* amorphous InGaZnO4, O atom (bonded to 1 Ga and 2 Zn; 3.81 Å from the defect) at interstitial H (charge +1; as a hydroxyl; nearest metals In at 2.4 Å, Zn at 2.5 Å, Zn at 2.6 Å, In at 2.6 Å and Ga at 2.7 Å): r2SCAN (remark: such values missed their lab check; a learned potential made the glass; the sign means little, as η is near 1) oxygen-17 quadrupolar coupling C_Q 2.42 MHz, η (EFG) 0.90
* amorphous In2O3, O atom (bonded to 3 In; 2.56 Å from the defect) at an O vacancy holding one H (charge +1; as H on metal; the missing O was bonded to 4 In; nearest metals In at 2.0 Å, In at 2.1 Å, In at 2.4 Å, In at 2.4 Å and In at 3.7 Å): HSE06 on r2SCAN geometries (remark: such values missed their lab check; a learned potential made the glass) oxygen-17 quadrupolar coupling C_Q 4.70 MHz